Computed values

According to hybrid DFT (HSE06), the C self-interstitial in 3C-silicon carbide (3C polytype, charge +1, spin 1/2, about D2 symmetry, nucleus: C with 1 C at 1.31 Å and 2 Si at 1.83 Å, part of the defect and with the most spin, mean of 2 alike) has a ¹³C hyperfine tensor eigenvalue with the smallest absolute value of -17.1 MHz, a ¹³C hyperfine principal value A_2 (intermediate in magnitude) of -26.4 MHz, a principal ¹³C hyperfine coupling constant of largest magnitude of 96.9 MHz and a core-polarization contribution to the ¹³C isotropic hyperfine coupling constant of -40.9 MHz.